DFT results

Formula, Case, Theory, Remark, Result
the reaction Co(tmeda)Cl2* + AlCl3* → Co(tmeda)Cl* + AlCl4* on Al/Co-terminated CoAl(110), tmeda: tetramethylethylenediamine, r2SCAN+rVV10//rev-vdW-DF2, this method puts whole depositions too far uphill; the energy of spin polarization is rev-vdW-DF2's; a bond is so stretched that an adsorbate may be little more than its pieces; the slab's lower magnetic state isn't used, reaction energy at infinite separation of the adsorbed species -1.26 eV
dissociation of adsorbed CH3CH2CH2CH2 into CH3CH2CH2CH* and H* on Al-terminated Ni2Al3(10-11), -, RPBE//rev-vdW-DF2, not checked against measurements, reaction energy at infinite separation of the adsorbed species -0.08 eV
dissociation of adsorbed CH2CHCC into adsorbed CHCHCC and H on Rh(100), -, optB88-vdW//rev-vdW-DF2, not checked against measurements, reaction energy at infinite separation of the adsorbed species -0.02 eV
"loss of one O atom from adsorbed HCOOH to the Ir(111) surface, leaving CHOH* and O*, at a CO precoverage of 3.9 per nm²", 1.03 nm² of surface per periodic cell, RPBE//rev-vdW-DF2, not checked against measurements, reaction energy at infinite separation of the adsorbed species 0.49 eV
surface reaction Al(CH3CH(CH2)CH3)F2(ads) → Al(CH3CH(CH2)CH3)F(ads) + F(ads) on aluminum-terminated NiAl(100), -, optB88-vdW//rev-vdW-DF2, this method puts whole depositions too far uphill, reaction energy at infinite separation of the adsorbed species 0.11 eV
otherwise H-covered diamond(111), "reaction CH3* + H* → CH4(g) (recombinative desorption) at two neighbouring top atoms (C-CH3 and C-H), 0.88 nm² cell", RPBE//r2SCAN+rVV10, not checked against measurements, reaction energy ΔE with the products at infinite separation 2.44 eV
SiH2I2* dissociation into SiHI2* and H* on Si-terminated NiSi2(111) with 15.6 preadsorbed Ni atoms per nm², 1.15 nm² of surface per periodic cell, optB88-vdW//rev-vdW-DF2, not checked against measurements; an adsorbed state may be short-lived; it may split as it lands, reaction energy at infinite separation of the adsorbed species 0.08 eV
the reaction Ru(Me-amd)2(CO)2* → Ru(CH3NC(CH3)NCH2)(Me-amd)(CO)2* + H* on Ru(0001), "Me-amd: N,N'-dimethylacetamidinate", rev-vdW-DF2, this method puts whole depositions too far uphill, reaction energy at infinite separation of the adsorbed species -0.48 eV
MgF2(110) surface, "ligand transfer F* + In(CH3)3 → CH3* + InF(CH3)2, which hands CH3 to a top Mg atom (originally bonded to 5 F), simulation cell with a 1.58 nm² cross-section parallel to the surface", ωB97M-V//r2SCAN+rVV10, not checked against measurements; the ligand ends on another atom, ΔE_rxn (separated reactants → separated products) 1.72 eV
(0001) face of alpha-quartz SiO2 bearing 9.7 geminal silanols per square nanometer, "etch step (*O)SiF3 + HCl(g) + NH3(g) → *OH + NH3(g) + SiClF3(g) (HCl breaking the last Si-O back bond, with NH3 as the proton's relay; once the site has reacted with 1 HF), computational cell spanning 1.44 nm² in the surface plane", RPBE//r2SCAN+rVV10, not checked against measurements, ΔE (separated reactants → separated products) -0.60 eV; energy change on forming the adsorbed products from the separated reactants 0.26 eV; ΔE_des for removal of both gas-phase products -0.87 eV
the reaction Cu(P(CH3)3)(acac)* + H* → Cu(P(CH3)3)* + Hacac* on Al/Cu-terminated η2-CuAl(001) (axes b < c < a), "Hacac: acetylacetone (enol), acac: acetylacetonate", rev-vdW-DF2, this method puts whole depositions too far uphill, reaction energy at infinite separation of the adsorbed species -0.44 eV
"elementary step cyclo[CH(SiH)CHCHCHCH]* → cyclo[CH(Si)CHCHCHCH]* + H* on Si-terminated HfSi (210), axes b < c < a", -, RPBE//rev-vdW-DF2, not checked against measurements, reaction energy at infinite separation of the adsorbed species 0.40 eV